{"formula": "a free-standing (211) film of 5 cation layers cut from antipolar orthorhombic (Pbca) Hf0.5Zr0.5O2", "case": "indexed on a 10.0 × 5.2 × 5.1 Å cell, Hf and Zr in alternate planes, with 4 × (O replaced by NH) on each face per 90 Å² cell", "xc": "one-shot HSE06 on r²SCAN+rVV10 orbitals and geometries", "remark": "not checked against measurements", "surface energy γ (mean of both faces, relative to the crystal and free NH3 and H2O at 0 K) [J m⁻²]": 1.90, "total energy referenced to the monoclinic (P21/c) bulk crystal and isolated NH3 and H2O at T = 0 K [meV per cation]": 589.8, "energy of the parent bulk crystal relative to the bulk monoclinic (P21/c) phase [meV per cation]": 54.8, "total-energy change per substitution of NH for O on the bare film, with uptake of NH3 and release of H2O (negative when energetically favoured) [eV]": 0.997}
{"formula": "a free-standing (100) film of 6 cation layers cut from rutile (P42/mnm) GeO2", "case": "2×2 cell, with 3 H2O taken up on each face per 51 Å² cell", "xc": "r²SCAN+rVV10", "remark": "this method missed its lab check", "surface energy γ (mean of both faces, relative to the crystal and free H2O at 0 K) [J m⁻²]": 0.22, "total-energy change on adsorption per H2O added to the pristine slab (negative if stabilizing) [eV]": -1.318}
{"formula": "slab model of the orthorhombic Pca21 ZrO2 (110) surface (free-standing, 8 cation layers)", "case": "polar axis: c, surface substitution: one O by 2 F, substitutions per face: 3, cell area: 37 Å²", "xc": "r²SCAN+rVV10", "remark": "not checked against measurements; it may have no barrier to the lower form; only metastable", "surface energy γ (mean of both faces, relative to the crystal and free HF and H2O at 0 K) [J m⁻²]": -0.98, "total energy referenced to the monoclinic (P21/c) bulk crystal and isolated HF and H2O at T = 0 K [meV per cation]": -249.5, "energy relative to the most stable structure found for this film [meV per cation]": 19, "absolute electrostatic potential energy difference between the vacuum regions on either side of the slab [eV]": 0.00}
{"formula": "t-HfO2 (112) slab in vacuum (P42/nmc, 8 cation layers)", "case": "top and bottom surfaces each with 2 H2O added per 36 Å², Miller indices of the 3.6 × 3.6 × 5.2 Å cell", "xc": "LDA on r²SCAN+rVV10 geometries", "remark": "the same calculation in r2SCAN+rVV10 missed its lab check; it may have no barrier to the lower form; only metastable", "surface energy γ (mean of both faces, relative to the crystal and free H2O at 0 K) [J m⁻²]": 0.05}
{"formula": "cobalt (Co)", "sg": "P6_3/mmc, No. 194", "case": "(3-1-20) surface, vicinal, unreconstructed, terrace plane: (10-10), terrace termination: short d_12, edge termination: lowest PBEsol energy, min. CN: 7 (Co)", "observed": "Co (phase not stated): mean surface energy = 1.95 J/m² (at melting point)", "xc": "r²SCAN+rVV10 on rescaled PBEsol geometries", "remark": "not checked against measurements", "surface energy γ [J m⁻²]": 2.82}